DFT results

According to transition-state theory on r2SCAN+rVV10 (no better than guessing on published processes), the initial uptake of (ethylcyclopentadienyl)(pyrrolyl)ruthenium after the inhibitor bis(dimethylamino)dimethylsilane (100 Pa; a layer with a one-molecule gap in each cell wherever it stays, which leaves SiOCH with none) on bare Cu(111) versus methylated amorphous SiO2 (SiOCH model) with 2.8 Si-CH3 per nm² and 1.4 OH per nm² (precursor at 10 Pa) (remark: this method missed its lab check on sticking probabilities; first steps on ideal surfaces, not a film's selectivity; one patch of a glass that a learned potential made; the limits are for a further step that takes 1 s or no time; the slab may have a lower form; this approach missed its lab check on selectivity; uptake on Cu(111) may be too high) has a lower limit of log10 of the uptake-rate ratio Cu(111)/SiOCH at 250 °C of 8.4 and an upper bound of log_10(r_Cu(111)/r_SiOCH), r = uptake rate, at 250 °C of 11.4.